First-principles data

isolated slab with 8 metal-atom layers built from bulk ferroelectric Pca21 HfO2 in the (011) orientation, top and bottom surfaces each with 3 adsorbed H2O per 37 Å² cell, polar direction c
functional: one-shot HSE06 on r2SCAN+rVV10 orbitals and geometries
remark: not checked against measurements
ΔE_bulk of the parent phase relative to the m-phase (P21/c): 71.9 meV per cation

isolated slab with 6 metal-atom layers built from bulk ferroelectric Pca21 ZrO2 in the (001) orientation, polar axis [001], 2 NH3 added to each side of the 27 Å² surface cell, positive and negative refer to the as-cut polarization
functional: r2SCAN+rVV10
remark: not checked against measurements
ΔE_bulk of the parent phase relative to the m-phase (P21/c): 34.8 meV per cation

a free-standing (100) film of 8 cation layers cut from tetragonal (P42/nmc) Hf0.5Zr0.5O2, indexed on a 3.6 × 3.6 × 5.2 Å cell, Hf and Zr in alternate planes, with 1 × (O replaced by NH) on each face per 37 Å² cell
functional: one-shot HSE06 on r2SCAN+rVV10 orbitals and geometries
remark: not checked against measurements
ΔE_bulk of the parent phase relative to the m-phase (P21/c): 125.5 meV per cation